Simulation summary

clean (110)-oriented tungsten surface, one impact of a neutral 5 eV Cl atom, launched straight down at a 0 K slab, toward a spot 0.1 Å from the highest W atom, on a line 0.10 Å from a top W and 1.48 Å from another W 2.1 Å below the top, depths counted down from the highest host atom, negative values lying above it | r²SCAN molecular dynamics (remark: one trajectory, not a mean) | projectile–nearest-atom separation at 62.2 fs 3.39 Å
clean (111)-oriented platinum surface, one impact of a neutral 14.3 eV Xe atom, θi = 45° from the normal, impact parameters b1 = 1.61 Å and b2 = 0.84 Å (both top-layer Pt), Ts = 0 K, depth = 0 at the topmost host atom, negative above | r²SCAN molecular dynamics (remark: one trajectory, not a mean) | projectile–nearest-atom separation at 77.3 fs 2.07 Å | projectile–nearest-atom separation at 91.3 fs 2.26 Å | projectile–nearest-atom separation at 144.9 fs 2.64 Å | projectile–nearest-atom separation at 196.9 fs 3.38 Å | projectile–nearest-atom separation at 231.3 fs 4.08 Å | projectile–nearest-atom separation at 283 fs 4.80 Å